First-principles data

According to MACE-MPA-0 (machine-learned potential), PbSbO$_2$I(1 0 0) surface (Cmcm) (5.7 Å film) has a surface energy σ of 0.3 J/m².
At the PBEsol level, YbZn$_2$As$_2$(11-20) surface (P-3m1) (8.3 Å film) shows a surface energy σ of 0.8 J/m².
According to HSE06, a $\mathrm{V_{Hg}}^{0}$ center in ordered Mg$_{0.5}$Hg$_{0.5}$I (P6$_3$/mmc) (32-atom cell) has an avg. 1NN radial relaxation around the defect (+ outward, − inward) of 0.008 Å and a greatest distance moved by any host atom of 0.294 Å.
At the HSE06 level, Hg$_3$Se$_2$Te (Pmm2) shows a calculated HOMO-LUMO gap of 0.000 eV.
At the optB88-vdW level, a $\mathrm{V_{Y}}^{0}$ center in YAlGe (I4/mmm) (30-atom cell) shows a density of states within about 0.4 eV of the Fermi energy of 0.402 states/eV per atom.
At the HSE06 level, RbMgCrF$_6$ (P312) shows a formation enthalpy of -3.3 eV atom⁻¹.
At the HSE06 level, ordered Ga$_{0.5}$Al$_{0.5}$P$_{0.75}$As$_{0.25}$(11-20) surface (P3m1) (5.8 Å film) shows a calculated lowest direct band-gap energy E$_{dir}$ of 1.852 eV.
According to PET-OMat-S (machine-learned potential), ordered LaIn$_{0.5}$Ga$_{0.5}$ (Fm-3m) has an isotropic aggregate V$_P$ of 3.342 km/s, a v$_t$ (polycrystal) of 1.687 km/s and a θ$_D$ from the mean sound velocity of 182.9 K.